DFT results

| Crystal | Symmetry | Case | Method | Remark | Principal ¹⁷O hyperfine value (smallest in size) [MHz] | Principal ¹⁷O hyperfine value (middle in size) [MHz] | Principal ¹⁷O hyperfine value (largest in size) [MHz] | Core-polarization part of the isotropic ¹⁷O hyperfine coupling [MHz] |
|---|---|---|---|---|---|---|---|---|
| monoclinic HfO2 | - | Se incorporated on the O sublattice (Se_O), charge +1, spin 1/2, on the O site with 3 Hf at a mean 2.08 Å, about C1 symmetry, nucleus: O with 4 Hf at 2.13 to 2.32 Å, 2.93 Å from the atom with the most spin | HSE06 | this charge is never the stable one | -6.63 | -6.78 | -15.4 | 2.20 |
| α-Al2O3 | R-3c | N on O's site next to Si on Al's site, charge -1, spin 1/2, about C1 symmetry, nucleus: O with 3 Al at 1.78 to 1.90 Å, 2.36 Å from the atom with the most spin | HSE06 | this charge is never the stable one | -62.9 | -62.9 | -91.6 | 6.54 |
| monoclinic Ga2O3 | - | In incorporated on the Ga sublattice complexed with Be incorporated on the Ga sublattice (In_Ga–Be_Ga), charge +1, spin 1, on the Ga site with 4 O at a mean 1.84 Å and the Ga site with 6 O at a mean 2.00 Å, about C1 symmetry, nucleus: O with 1 Be at 1.76 Å, 1 Ga at 2.16 Å and 1 In at 2.26 Å, with the most spin | HSE06 | - | 33.9 | 39.6 | -158 | 57.9 |
| ordered Hf0.5Zr0.5O2 | Pc | Rh incorporated on the Hf sublattice (Rh_Hf), polar orthorhombic phase, Hf and Zr in alternate (001) planes, charge -2, spin 1/2, about C1 symmetry, nucleus: O with 1 Hf at 2.03 Å and 2 Zr at 2.03 to 2.12 Å, 2.83 Å from the atom with the most spin | HSE06 | - | -9.03 | -9.08 | -13.9 | 0.86 |